DFT results

With r2SCAN, we obtain for La1 Ni4 Rh1 (Cmmm, #65) a lowest plasma frequency of any direction of 3.53 eV, a highest plasma frequency of any direction of 3.96 eV, a plasma frequency along a of 3.53 eV, a plasma frequency along b of 3.62 eV, a plasma frequency along c of 3.96 eV and a root-mean-square Fermi velocity of 3.18 10⁵ m/s.